Computed values

compound, case, method, remark, O-Ti bond distance [Å], O–Ti bond length to the adsorbate [Å], d(H···A) of the H-bond accepted from O [Å]
(001)-oriented anatase TiO2 after surface hydroxylation (4.7 × 10¹⁴ terminal OH groups/cm²), "surface O atom (bonded to Ti, and to Ti of the adsorbate; accepting an H bond from O; level with the adsorbate-free surface's top heavy atom) beside the adsorbed product of the step O-Ti(NMe2)3* + OH → O-Ti(NMe2)2(OH)* + NMe2 (earlier: Ti(NMe2)4 binds at O-H and loses NMe2 as HNMe2), coverage 0.78 × 10¹⁴ cm⁻²", r2SCAN+rVV10, the real surface's full reconstruction is left out; the product may have lower forms, 1.78, 1.92, 1.57